First-principles data

Within DFT (r2SCAN), the Ta6C5(131) surface (space group #12) is found to have a surface energy of 1.95 J/m². AgCuZnSiTe4 (space group Pc) was studied in hybrid DFT (HSE06), where its magnetic moment equals 0.00 μB per atom. Cu6Ga6Te5Se7 (space group #1) was studied in r2SCAN+rVV10, where its density equals 5.81 g/cm³, its energy above competing phases equals 15 meV/atom and its cohesive energy equals 3.53 eV/atom. Within hybrid DFT (HSE06), Zr3Ru12AlC4 (space group #123) is found to have a density of 9.93 g/cm³ and an energy above competing phases of 25 meV/atom.